Computed values

## free-standing (110) film of 10 cation layers cut from zinc blende (F-43m) GaN, orientation given in the axes of a 4.5 × 4.5 × 4.5 Å cell, both faces clean
r²SCAN+rVV10 results
remark: not checked against measurements; the k-mesh can miss a band edge
EA (bulk band edge, mean of both faces): 4.03 eV

## pristine CoSi2(111) terminated by a complete Si–Co–Si triple layer, surface Co atom (bonded to 7 Si, and to C of the adsorbate; 0.3 Å below the adsorbate-free surface's top heavy atom) beside intact adsorbed CO, θ = 0.91 nm⁻²
PBEsol ΔSCF on r²SCAN+rVV10 geometries results
remark: its lab check passed, but had no case like this; its calibration, in a metal, may not carry over
E_B(Co 2p3/2) (E_F = 0, calibrated to one experimental line): 779.05 eV

## the aqueous cleavage of the Si-N bond of Si(NH2)3-NHSi(OH)3 (a cluster model of silicon nitride) by water (helped by H3PO4), 3 further explicit waters, etchant at 1 mol/L, associative path
ωB97M-V/SMD//B3LYP-D4 results
remark: this method missed its lab check; in ωB97M-V/SMD it lies below a neighboring minimum, so is no barrier from that side
TS2 free energy vs. free reactants (2 H transfers, 25 °C): -32.8 kJ mol⁻¹
Gibbs energy of the seventh transition state relative to the separated reactants (H transfer, 25 °C): -72.9 kJ/mol

## O/monolayer MoS2 (freestanding), θ = 0.72 nm⁻²
r²SCAN+rVV10 results
E_def(surface): 0.07 eV
adsorbate-slab interaction energy, excluding deformation energies: -3.47 eV
ΔE_c,nl on adsorption (nonlocal dispersion term): -0.08 eV
ΔE_ZPE on adsorption: 0.08 eV
highest normal-mode wavenumber of the adsorbate in the harmonic approximation: 1161 1/cm

## vacuum-separated HfO2 (111) slab containing 5 cation planes and constructed from the non-centrosymmetric orthorhombic structure (space group Pca2_1), polar axis: c, adsorbed HF: 4 per face, cell area: 45 Å²
r²SCAN+rVV10 results
remark: not checked against measurements
distance between cation planes 1 and 2, counting from the positively polarised side: 3.033 Å
distance between cation planes 2 and 3, counting from the positively polarised side: 2.946 Å
distance between cation planes 3 and 4, counting from the positively polarised side: 2.960 Å
distance between cation planes 4 and 5, counting from the positively polarised side: 2.945 Å

## (001) TiO2/SiO2 SL (anatase), 2 and 2 cation planes in turn, stress-free, space group P21/m, the ideal anatase cell's axes a ≤ b, single domain at 0 K and fixed strain
PBEsol results
remark: the same calculation in r2SCAN+rVV10 missed its lab check
orientationally averaged static dielectric constant: 14.5
total (electronic + ionic) out-of-plane dielectric constant: 10.8
static k-value in the a direction: 17.2
zero-frequency dielectric constant for E ∥ b: 15.4
static permittivity parallel to the c axis: 10.9

## tetragonal SrPd2Si2 (I4/mmm, tetragonal), crystal structure from r2SCAN
r²SCAN + Boltzmann transport with a constant relaxation time results
remark: this method missed its lab check on Hall coefficients for a constant mean free path; a component's sign depends on the scattering that is assumed
ordinary R_H at 295 K (H ∥ a, low-field limit, negative if electron-like): 1.11 ×10⁻¹⁰ m³/C
initial slope dρ_H/dB of the ordinary Hall resistivity at 295 K for B ∥ c (negative if electron-like): -0.497 ×10⁻¹⁰ m³/C
295 K ordinary Hall coeff. (low field, avg. over directions, − for electrons, + for holes): 0.578 ×10⁻¹⁰ m³/C

## dissociation of adsorbed AlClI into adsorbed AlI and Cl on the Al/Rh-terminated RhAl(110) surface
r²SCAN+rVV10//rev-vdW-DF2 results
remark: the same calculation in rev-vdW-DF2 missed its lab check; a pose with a barely broken bond is lower; a lower path, on which other bonds change too, may exist
activation barrier relative to the adsorbed reactant: 0.57 eV

## two-atom system of uncharged Ir and Pb in free space, lowest-energy electronic solution found, classical scattering integral over the repulsive part of the pair potential, energy as E_CM
scalar-relativistic LDA results
remark: not checked against measurements
momentum transfer cross-section σ_mt at a collision energy of 100 eV: 5.94 Å²
momentum transfer cross-section σ_mt at a collision energy of 300 eV: 4.00 Å²
momentum transfer cross-section σ_mt at a collision energy of 1000 eV: 2.37 Å²
momentum transfer cross-section σ_mt at a collision energy of 3000 eV: 1.37 Å²

## polar orthorhombic (space group No. 29) ZrO2 with Ge on 6.25% of cation sites, the dopants arranged to fill adjacent cation planes normal to c in turn, Zr30Ge2O64 supercell, zero stress
r²SCAN+rVV10 results
average Z*_Born(Ge): 4.32 e
average Z*_Born(Zr): 5.37 e
average Z*_Born(O): -2.65 e

## formation of the Pt(OAc)⁺/OAc⁻ ion pair in electron collisions with free Pt(OAc)2 molecules
B2GP-PLYP-D3(BJ)//ωB97X-D3(BJ) results
remark: not checked against measurements
minimum energy thermochemically required for the reaction at 0 K: 9.66 eV

## amorphous Al2O3 with 7.2 OH/nm², inhibitor layer of acetic acid (bound by AcOH + OH* → C2H3O2* + H2O), grafting density 0.9 molecules/nm², 1.11 nm² simulation cell
r²SCAN+rVV10 results
remark: one patch of a glass that a learned potential made; the slab has a lower form
surface coverage θ from the molecules' van der Waals radii: 0.16
maximum pinhole diameter: 9.4 Å
average adsorbate height above the surface (to the top atom of each molecule): 2.2 Å